compound	space group	method	net magnetic moment μ [μB/atom]
tetragonal MoGe2	-	r2SCAN	0.0
LiSrZnAlO4	#82	r2SCAN	0.0